| Compound | Functional | Result |
|---|---|---|
| Al lattice-matched in-plane to an Ta(110) substrate | r²SCAN+rVV10 | lower principal misfit strain (positive if stretched) (against its own fcc (111)) -4.7 %; higher principal misfit strain (positive if stretched) (against its own fcc (111)) 16.8 %; coherency strain relative to bcc (110) with the same volume per atom (tensile positive) 4.0 % |
| Au lattice-matched in-plane to an Ta(110) substrate | r²SCAN+rVV10 | lower principal misfit strain (positive if stretched) (against its own fcc (111)) -7.2 %; higher principal misfit strain (positive if stretched) (against its own fcc (111)) 13.6 %; coherency strain relative to bcc (110) with the same volume per atom (tensile positive) 1.2 % |
| pseudomorphic V on Pt(111) | r²SCAN+rVV10 | lesser of the two principal misfit strains, relative to the layer's own bcc (110) (positive if stretched) -6.7 %; ε_1 relative to its own bcc (110) (principal misfit strains ε_1 ≥ ε_2, tension positive) 14.3 %; biaxial strain ε vs. fcc (111) at equal volume per atom (tensile > 0) 4.7 % |